First-principles data

A Ga atom (neighbours O at 1.82, 1.85, 1.86 and 1.86 Å; nearest metal Ga at 2.94 Å; 3.04 Å from the defect) at interstitial H (charge +1; as a hydroxyl; nearest metals Zn at 2.4 Å, Zn at 2.5 Å, Ga at 2.6 Å, Zn at 2.7 Å and Ga at 3.0 Å) in amorphous gallium-zinc oxide (2:1 Ga:Zn) was studied in DFT (r2SCAN) (remark: not checked against measurements; a learned potential made the glass; includes a lasting rearrangement of the glass; without the cell's charged background, about 0.2 eV higher per unit of positive charge; with the core hole its sign may differ), where its Ga 1s binding energy shift without final-state effects, relative to the Ga average in the defect-free film equals -0.21 eV and its initial-state ΔBE(Ga 1s) vs. the same atom without the defect equals -0.28 eV.

A Ga atom (bonded to 4 O; 2.59 Å from the defect) at interstitial H (charge -1; as a hydroxyl; nearest metals In at 2.5 Å, In at 2.5 Å, Ga at 2.5 Å, Ga at 2.6 Å and In at 2.6 Å) in amorphous In-Ga oxide (In:Ga = 1:2) was studied in DFT (r2SCAN) (remark: not checked against measurements; a learned potential made the glass; metals trap two of the electrons, and in HSE06 such forms are almost never as stable as charge +1; without the cell's charged background, about 0.2 eV higher per unit of positive charge; with the core hole its sign may differ), where its Ga 1s binding energy shift without final-state effects, relative to the Ga average in the defect-free film equals -0.08 eV and its initial-state ΔBE(Ga 1s) vs. the same atom without the defect equals 0.32 eV.

Within DFT (r2SCAN), a Ga atom (bonded to 5 O and 1 H; to 5 O without the defect; 2.05 Å from the defect) at interstitial H (charge -1; as H on metal; nearest metals Ga at 1.6 Å, Ga at 2.0 Å, Ga at 3.1 Å, Ga at 3.6 Å and Ga at 3.6 Å) in amorphous form of Ga$_{2}$O$_{3}$ (remark: not checked against measurements; a learned potential made the glass; usually not the lowest form at this charge; without the cell's charged background, about 0.2 eV higher per unit of positive charge; with the core hole its sign may differ) is found to have a Ga 1s binding energy shift without final-state effects, relative to the Ga average in the defect-free film of -0.02 eV and an initial-state ΔBE(Ga 1s) vs. the same atom without the defect of -0.39 eV.

Within DFT (r2SCAN), a Ga atom (bonded to 5 O; 3.46 Å from the defect) at interstitial H (charge -1; as H on metal; nearest metals Ga at 1.5 Å, Ga at 2.7 Å, Ga at 2.8 Å, Ga at 2.9 Å and Ga at 3.1 Å) in amorphous indium-gallium oxide (1:5 In:Ga) (remark: not checked against measurements; a learned potential made the glass; usually not the lowest form at this charge; without the cell's charged background, about 0.2 eV higher per unit of positive charge; with the core hole its sign may differ) is found to have a Ga 1s binding energy shift without final-state effects, relative to the Ga average in the defect-free film of 0.05 eV and an initial-state ΔBE(Ga 1s) vs. the same atom without the defect of 0.01 eV.

A Ga atom (bonded to 5 O; to 4 O without the defect; 2.37 Å from the defect) at interstitial H (charge -1; as a hydroxyl; nearest metals Zn at 2.4 Å, Ga at 2.4 Å, Zn at 2.4 Å, Zn at 2.6 Å and Ga at 3.2 Å) in amorphous Ga-Zn oxide (Ga:Zn = 1:1) was studied in DFT (r2SCAN) (remark: not checked against measurements; a learned potential made the glass; metals trap two of the electrons; includes a lasting rearrangement of the glass; without the cell's charged background, about 0.2 eV higher per unit of positive charge; with the core hole its sign may differ), where its Ga 1s binding energy shift without final-state effects, relative to the Ga average in the defect-free film equals 0.12 eV and its initial-state ΔBE(Ga 1s) vs. the same atom without the defect equals -0.07 eV.

A Ga atom (bonded to 5 O; to 6 O without the defect; 2.51 Å from the defect) at an O vacancy holding two H (charge +2; as one H on metal and a hydroxyl; the missing O was bonded to 1 In and 2 Ga; nearest metals Ga at 1.9 Å, In at 2.1 Å, Ga at 2.5 Å, In at 3.1 Å and Ga at 3.5 Å) in amorphous indium gallium zinc oxide with an atomic ratio of In:Ga:Zn = 2:3:1 was studied in DFT (r2SCAN) (remark: not checked against measurements; a learned potential made the glass; without the cell's charged background, about 0.2 eV higher per unit of positive charge; with the core hole its sign may differ), where its Ga 1s binding energy shift without final-state effects, relative to the Ga average in the defect-free film equals 0.50 eV and its initial-state ΔBE(Ga 1s) vs. the same atom without the defect equals 0.63 eV.

Within DFT (r2SCAN), a Ga atom (bonded to 5 O; to 6 O without the defect; 2.40 Å from the defect) at an O vacancy (charge +2; the missing O was bonded to 1 In, 2 Ga and 1 Zn; nearest metals Ga at 1.9 Å, Zn at 2.2 Å, In at 2.3 Å, Ga at 2.4 Å and Ga at 3.5 Å) in amorphous In-Ga-Zn oxide (In:Ga:Zn = 1:4:1) (remark: not checked against measurements; a learned potential made the glass; includes a lasting rearrangement of the glass; without the cell's charged background, about 0.2 eV higher per unit of positive charge; with the core hole its sign may differ) is found to have a Ga 1s binding energy shift without final-state effects, relative to the Ga average in the defect-free film of 0.04 eV and an initial-state ΔBE(Ga 1s) vs. the same atom without the defect of 0.14 eV.

A Ga atom (bonded to 4 O; 3.05 Å from the defect) at interstitial H (charge -1; as a hydroxyl; nearest metals Zn at 2.3 Å, Ga at 2.3 Å, Ga at 2.4 Å, Ga at 2.7 Å and Ga at 3.0 Å) in amorphous gallium-zinc oxide (5:1 Ga:Zn) was studied in DFT (r2SCAN) (remark: not checked against measurements; a learned potential made the glass; metals trap two of the electrons; includes a lasting rearrangement of the glass; without the cell's charged background, about 0.2 eV higher per unit of positive charge; with the core hole its sign may differ), where its Ga 1s binding energy shift without final-state effects, relative to the Ga average in the defect-free film equals 0.10 eV and its initial-state ΔBE(Ga 1s) vs. the same atom without the defect equals -0.08 eV.